Task: estimate the PBE result for the (110) facet of rock-salt PbS (12.5 Å film).
Answer: electron affinity 3.31 eV
In the lab, PbS (Fm-3m) shows an electron affinity of 4.6 eV (300 K).

Q: What does PBE give for the (11-20) surface of NaBiS2 in R-3m (12.2 Å film)?
A: The electron affinity is 3.18 eV.

Task: estimate the HSE06+D3(BJ) result for the (110) facet of chalcopyrite CuInSe<sub>2</sub> in I-42d (8.3 Å film) (remark: doubtful: differences from other cells or methods may come from unequal k-meshes, smearings or other settings).
Answer: electron affinity 4.22 eV
Experimentally, CuInSe2 (I-42d) has an electron affinity of 4.6 eV.

Task: estimate the LAK result for the (11-20) surface of K4ZnP2 in R-3m (11.3 Å film).
Answer: electron affinity 2.03 eV

Q: What does PBE give for the (100) facet of ZrO<sub>2</sub> in Pca2<sub>1</sub> (7.8 Å film)?
A: The electron affinity is 3.59 eV.
In the lab, ZrO2 (phase not stated) shows an electron affinity of 2.07 eV.

Task: estimate the HSE06@PBE result for the (010) facet of Ga<sub>3</sub>Al<sub>2</sub>P<sub>4</sub>As in Cm (5.8 Å film).
Answer: electron affinity 4.81 eV

Q: What does PBE0@PBE give for the (001) facet of KCl (18.7 Å film)?
A: The electron affinity is 0.60 eV.
Measurements on KCl (Fm-3m) find an electron affinity of 0.413 eV.

Task: estimate the HSE06@PBE result for the (110) facet of R-Nb<sub>2</sub>O<sub>5</sub> in C2/m (7.3 Å film).
Answer: electron affinity 3.36 eV
Experiment gives Nb2O5 (phase not stated) an electron affinity of 4.33 eV.

Q: What does WC give for the (110) facet of chalcopyrite CuGaSe<sub>2</sub> in I-42d (7.9 Å film)?
A: The electron affinity is 3.95 eV.
When CuGaSe2 (I-42d) is measured, the electron affinity is 4 eV.

Q: What does LDA give for the (0001) facet of alpha-Ga<sub>2</sub>O<sub>3</sub> (9.0 Å film)?
A: The electron affinity is 4.38 eV.
As measured, Ga2O3 (C2/m) has an electron affinity of 4 eV.

Task: estimate the PBE result for the (10-10) facet of Sn<sub>3</sub>SSe<sub>2</sub> in P-3m1 (7.2 Å film).
Answer: electron affinity 4.25 eV

Task: estimate the PBEsol result for the (10-10) surface of wurtzite ZnSe in P63mc (13.8 Å film).
Answer: electron affinity 4.06 eV
Experimentally, ZnSe (cubic, F-43m) has an electron affinity of 4.09 eV.